DFT results

We ran rev-vdW-DF2 on a nanosheet of HfZrS₃Se (Pm, No. 6) (thickness 1 layer) (remark: doubtful) and found that its electron affinity is 5.50 eV.
When a sheet of AgNO2 (Imm2) (3 layers) is calculated with HSE06@PBE, the electron affinity is 5.05 eV.